{"formula": "Ag₁₀InSn", "sg": "C2/m", "case": "(001) in-plane biaxial strain of -3%", "xc": "TM", "remark": "doubtful", "density of states within about 0.4 eV of the Fermi level [states/eV per atom]": 0.312}
{"formula": "In4Se5S", "sg": "Cm", "case": "+2.4% uniaxial strain along [010], other dimensions held", "xc": "rVV10", "remark": "without LO-TO splitting", "highest zone-center phonon [cm-1]": 257}
{"formula": "Mg₇S₃SeTe₃", "sg": "R3m", "xc": "DFT-PBEsol", "formation energy [eV/atom]": -1.1}
{"formula": "β-WB", "sg": "Cmcm", "case": "-2.4% uniaxial strain along [010]", "xc": "DFT (LDA)", "density of states within about 0.2 eV of the Fermi level [states/eV per atom]": 0.390, "mean Fermi velocity [10⁵ m/s]": 6.726}
{"formula": "Heusler NbNi2Ga", "sg": "Fm-3m", "xc": "DFT-PBEsol", "lowest optical phonon at the zone centre (negative if imaginary) [cm⁻¹]": 125.7}
{"formula": "Hf3Te2SeH3I3", "sg": "Cm", "xc": "DFT (r2SCAN)", "remark": "doubtful", "electron effective mass [m_e]": 0.92}
{"formula": "LiYRhP", "sg": "F4̄3m", "xc": "DFT-PBEsol", "lowest optical phonon at the zone centre (negative if imaginary) [cm⁻¹]": 153.3, "birefringence (extraordinary less ordinary index)": 0.000}
{"formula": "Ca₄TaNbN₆", "sg": "C2", "xc": "DFT-PBEsol", "static dielectric constant": 43}
{"formula": "Cd3BeS2Se2", "sg": "R3m", "xc": "DFT (r2SCAN)", "volume [Å³/atom]": 24}
{"formula": "NbPt", "sg": "P4/mmm", "xc": "DFT (r2SCAN)", "volume [Å³/atom]": 16}
{"formula": "RaTe", "sg": "Fm3̄m", "xc": "DFT-PBEsol", "static dielectric constant": 13}
{"formula": "TaNb₂Co₂Mo", "sg": "Cmmm", "xc": "SG4", "bulk modulus [GPa]": 228}
{"formula": "AlGaPSb", "sg": "Pmc21", "xc": "DD-RSH-CAM", "calculated band gap [eV]": 1.0}
{"formula": "B2 CoGa", "case": "(111) in-plane biaxial strain of +1%", "xc": "GW (G0W0 from PBEsol)", "density of states within about 0.2 eV of the Fermi level [states/eV per atom]": 0.709, "mean Fermi velocity [10⁵ m/s]": 2.236}
{"formula": "SnGe₂N₄", "sg": "Imma", "case": "+1.5% biaxial strain parallel to (010), zero out-of-plane strain", "xc": "rev-vdW-DF2", "calculated band gap [eV]": 0.7}
{"formula": "MoPt2-type VNi₂", "xc": "r2SCAN+rVV10", "formation energy [eV/atom]": -0.2}
{"formula": "BeScAlSe₄", "sg": "I4̄", "case": "lattice parameters set to BeGaAlSe₄ values", "xc": "DD-r2SCANH", "calculated band gap [eV]": 3.6}
{"formula": "Ti₂AgAl₃", "sg": "Cmmm", "case": "(010) in-plane biaxial strain of +0.75%", "xc": "DFT (r2SCAN)", "lattice constant a [Å]": 3.983, "lattice constant b [Å]": 12.34, "lattice constant c [Å]": 3.951, "density [g/cm³]": 4.865, "mean distance to the nearest neighbour [Å]": 2.804, "shortest distance from Ag to its first shell of neighbours [Å]": 2.805}
{"formula": "Al2Ga3N3O3", "sg": "Pmm2", "xc": "r2SCAN50", "energy of mixing from Al5N3O3 and Ga5N3O3 in the Pmm2 structure [meV/atom]": 23.24}
{"formula": "V₄C₃", "sg": "Cmmm", "xc": "GFN1-xTB (tight binding)", "volume [Å³/atom]": 10}
{"formula": "BiSb₃P₄O₄", "sg": "P1", "xc": "r2SCAN+D3(BJ)", "remark": "without LO-TO splitting", "highest zone-center phonon [cm-1]": 1047}
{"formula": "MgZnSe₂", "sg": "R3m", "case": "(0001) in-plane biaxial strain of -1.5%", "xc": "SOGGA11-X", "calculated band gap [eV]": 4.7}
{"formula": "YMoN₃", "sg": "Ama2", "xc": "M11-L", "hole mass (harmonic mean over directions) [m_e]": 0.870}
{"formula": "V₂CAl", "sg": "R3̄m", "case": "lattice parameters set to V₂CSn values", "xc": "DFT (LDA)", "density of states within about 0.2 eV of the Fermi level [states/eV per atom]": 0.937, "mean Fermi velocity [10⁵ m/s]": 2.519}